Calculated properties

At the r²SCAN level, an In atom (bonded to 6 O; 3.87 Å from the defect) at interstitial H (charge +1; as a hydroxyl; nearest metals Ga at 2.5 Å, Zn at 2.6 Å, Zn at 2.7 Å, In at 2.7 Å and Zn at 3.1 Å) in non-crystalline InGaZnO4 (remark: not checked against measurements; a learned potential made the glass; without the cell's charged background, about 0.2 eV higher per unit of positive charge; with the core hole its sign may differ) shows an In 1s XPS binding energy shift (initial-state approximation) referenced to the mean of all In sites in the defect-free film of 0.36 eV and a defect-induced initial-state shift in the In 1s binding energy of the same atom of 0.00 eV.